Simulation summary

Calculations on sulfur replacing oxygen neighboring sodium replacing zinc in wurtzite zinc oxide (charge 0, spin 1/2, about C3v symmetry, nucleus: Zn with 4 O at 1.98 Å, 3.15 Å from the atom with the most spin) with DD-PBE0 on HSE06 geometries (remark: this charge is never the stable one; the isotropic part lacks core polarization) yield an a_iso(⁶⁷Zn) of -8.04 MHz and a b(⁶⁷Zn) (hyperfine convention A∥ = a + 2b) of 0.14 MHz.